DFT results

Within r2SCAN, Hg2InGa3Se8 (C2) is found to have a mean interatomic distance between indium and its 4 nearest neighbouring atoms of 2.594 Å and a mean interatomic distance between gallium and its 4 nearest neighbouring atoms of 2.429 Å.
InGaAl2P3As (No. 25) was studied in PBE, where its mean interatomic distance between indium and its 4 nearest neighbouring atoms equals 2.560 Å.
InAlO3 (No. 12) was studied in PBEsol, where its mean interatomic distance between indium and its 4 nearest neighbouring atoms equals 2.101 Å.
InSbGaAl2As5 (No. 8) was studied in PBEsol, where its mean interatomic distance between indium and its 4 nearest neighbouring atoms equals 2.656 Å and its mean interatomic distance between antimony and its 4 nearest neighbouring atoms equals 2.753 Å.
AlInGa4As6 (Cm) was studied in PBEsol, where its mean interatomic distance between indium and its 4 nearest neighbouring atoms equals 2.604 Å and its mean interatomic distance between aluminum and its 4 nearest neighbouring atoms equals 2.467 Å.